Calculated properties

ZnCrTeO6 (space group P-31c, no. 163) was studied in r2SCAN, where its other spins edge below the valence band top equals 0.88 eV and its other spins edge above the conduction band bottom equals 1.27 eV.
Zr4Au3In (space group P4/mmm, no. 123) was studied in r2SCAN, where its states at Fermi level with spin-orbit coupling equals 0.74 per eV per atom.
LiAc4AuO8 (space group Cmmm, no. 65) was studied in r2SCAN, where its field gradient Vzz (Li) equals 0.32 ×10²¹ V/m², its field gradient's asymmetry (Li) equals 0.01, its quadrupole coupling size (Li) equals 0.314 MHz and its highest NQR line (Li) equals 0.157 MHz.
NaMgFeF6 (space group P321, no. 150) was studied in HSE06, where its sizes of the largest moments within atomic spheres (Fe) equals 4.14 μB.